Simulation summary

r2SCAN predicts that ZrAu2Zn in No. 59 has an electrons per atom (filled shells, Zr 4d) of 3.4, a band centre from the Fermi level (filled shells, Zr 4d) of -2.74 eV, an electrons per atom (filled shells, Au 5d) of 9.6, a band centre from the Fermi level (filled shells, Au 5d) of -5.16 eV, an electrons per atom (filled shells, Zn 3d) of 10 and a band centre from the Fermi level (filled shells, Zn 3d) of -7.55 eV.
r2SCAN gives BaIn2O4 in Pnma a mean Bader basin volume (Ba) of 21.0 Å³, a mean Bader basin volume (In) of 12.1 Å³ and a mean Bader basin volume (O) of 13.5 Å³.
r2SCAN+rVV10 shifted to the HSE06 gap gives CsRb3Au2P2 in No. 6 a calculated onset above band gap of 0.34 eV, an onset of direct absorption at 10 per μm of 2.33 eV, a direct absorption at 589 nm of 2.5 per μm and an efficiency of an ideal solar cell 0.5 μm thick by direct absorption of 23.5 %.
HSE06 predicts that Sn2GeF6 in No. 2 has a calculated least direct gap of 4.38 eV, a calculated band gap with spin-orbit coupling of 4.32 eV and a calculated least direct gap with spin-orbit coupling of 4.36 eV.
r2SCAN predicts that AgCrGeSe3 in Cmcm has a mean Bader basin volume (Ag) of 22.2 Å³, a mean Bader basin volume (Cr) of 10.9 Å³, a mean Bader basin volume (Ge) of 18.0 Å³ and a mean Bader basin volume (Se) of 26.9 Å³.
r2SCAN+U predicts that CrTa2O6 in No. 136 has a field gradient Vzz (Cr) of -5.41 ×10²¹ V/m², a field gradient's asymmetry (Cr) of 0.35, a quadrupole coupling size (Cr) of 19.6 MHz, a highest NQR line (Cr) of 10.0 MHz, a field gradient Vzz (Ta) of -11.1 ×10²¹ V/m² and a field gradient's asymmetry (Ta) of 0.59.
r2SCAN predicts that Sc6C2O in No. 58 has a net moment of 0.24 μB per atom.
r2SCAN predicts that Y2MgIn2 in No. 127 has a field gradient Vzz (In) of -11.5 ×10²¹ V/m², a field gradient's asymmetry (In) of 0.43, a quadrupole coupling size (In) of 214 MHz and a highest NQR line (In) of 35.1 MHz.
r2SCAN predicts that Ti3B4 in No. 71 has a shear modulus of 226 GPa, a Young's modulus of 513 GPa, a Poisson ratio of 0.13, a density of 4.58 g/cm³, a hydrostatic bulk modulus of 232 GPa and a universal anisotropy index of 0.12. In the lab, it shows a density of 4.56 g/cm³ (orthorhombic, theoretical (X-ray) density).
r2SCAN+U shifted to the HSE06 gap predicts that Mn3Sn(PO4)4 in Pm has a calculated onset above band gap of 0.37 eV, an onset of direct absorption at 10 per μm of 1.47 eV, a direct absorption at 589 nm of 0.00 per μm and an efficiency of an ideal solar cell 0.5 μm thick by direct absorption of 15.3 %.
r2SCAN gives Sc2NbCo5Si2 in P4/mbm a net moment of 0.34 μB per atom.
r2SCAN+rVV10 gives NpS2I2 in No. 12 a hole mass (along b) of 2.0 m_e, a hole mass (at 2° from the normal to the ab plane) of 6.3 m_e and a hole mass (at 2° from a) of 9.0 m_e.